Simulation summary

Task: estimate the r²SCAN result for MgCu7S6Se2 [P3m1].
Answer: formation energy per atom -0.40 eV atom⁻¹

Task: estimate the GGA-PBEsol result for BeSeO4 [I-4].
Answer: formation energy per atom -1.37 eV atom⁻¹
As measured, BeSeO4 (phase not stated) has a formation enthalpy of -890.36 kJ/mol (298.15 K).